{"formula": "the reaction Al(CH3O)I2* → Al(CH3O)I* + I* on Al-terminated D023-ZrAl3(110)", "xc": "rev-vdW-DF2", "Al-I distance in the transition state (breaking bond) [Å]": 2.96, "magnitude of the transition state's imaginary frequency (rigid slab) [cm-1]": 11, "net Bader charge on the adsorbate in the transition state [e]": -1.18, "zero-point correction to the forward barrier [eV]": -0.01}